According to r²SCAN, Y8C3Se3S [R-3m] has a C11 of 185 GPa, a C12 of 47.0 GPa, a C13 of 51.9 GPa, a C33 of 156 GPa, a C44 of 66.8 GPa and a C14 of -13.5 GPa. At the r²SCAN level, Ca3P4Pt2 [C2/m, No. 12] shows a C46 of -15.8 GPa. At the r²SCAN level, Hf2V3Ga [R-3m] shows a C11 of 161 GPa, a C12 of 75.8 GPa, a C13 of 84.8 GPa, a C33 of 248 GPa, a C44 of 69.2 GPa and a C14 of 15.6 GPa. At the r2SCAN+rVV10 level, S3V [P21/m, No. 11] shows a C11 of 139 GPa, a C12 of 17.9 GPa, a C13 of 6.5 GPa, a C22 of 148 GPa, a C23 of 22.2 GPa and a C33 of 54.2 GPa. According to r²SCAN, IrRh5Zr4 [C2/m, No. 12] has a C46 of -4.9 GPa. At the r2SCAN+rVV10 level, C16H39NaO6Si3 [R3, No. 146] shows a C11 of 14.0 GPa, a C12 of 5.4 GPa, a C13 of 3.9 GPa, a C33 of 20.5 GPa, a C44 of 4.5 GPa and a C14 of -1.7 GPa. At the r²SCAN level, As2MoTi [Pmc21, No. 26] shows a C44 of 129 GPa, a C55 of 137 GPa and a C66 of 72.9 GPa. At the r²SCAN level, Ge3Rh5 [Pbam, No. 55] shows a C44 of 83.7 GPa, a C55 of 94.4 GPa and a C66 of 52.4 GPa. According to r²SCAN, PbSe2Ta [P-6m2, No. 187] has a C11 of 136 GPa, a C12 of 41.9 GPa, a C13 of 20.4 GPa, a C33 of 152 GPa and a C44 of 6.2 GPa. At the r²SCAN level, AgAuCuIn [F-43m, No. 216] (remark: elastically unstable) shows a C11 of 110 GPa, a C12 of 118 GPa and a C44 of 46.0 GPa. According to r²SCAN, Cu5Ga [P-62m, No. 189] has a C11 of 228 GPa, a C12 of 144 GPa, a C13 of 95.0 GPa, a C33 of 271 GPa and a C44 of 44.5 GPa. According to r²SCAN, Cs3(NH3)4F3 [I-43d] has a C11 of 35.7 GPa, a C12 of 18.1 GPa and a C44 of 9.2 GPa. At the r²SCAN level, SnTa8 [I4/mmm, No. 139] (remark: elastically unstable) shows a C11 of 190 GPa, a C12 of 221 GPa, a C13 of 163 GPa, a C33 of 247 GPa, a C44 of 85.0 GPa and a C66 of 72.0 GPa. At the r²SCAN level, Pt3RhY4 [Pmm2, No. 25] shows a C11 of 127 GPa, a C12 of 101 GPa, a C13 of 67.4 GPa, a C22 of 137 GPa, a C23 of 110 GPa and a C33 of 165 GPa. According to r²SCAN, Sr4GaSn3 [Pmm2] has a C44 of 19.1 GPa, a C55 of 24.7 GPa and a C66 of 33.9 GPa. According to r2SCAN+rVV10, Cl5V [P-1, No. 2] has a C44 of 8.7 GPa, a C55 of 6.1 GPa, a C66 of 7.0 GPa, a C14 of 1.6 GPa, a C15 of 0.4 GPa and a C16 of 0.1 GPa.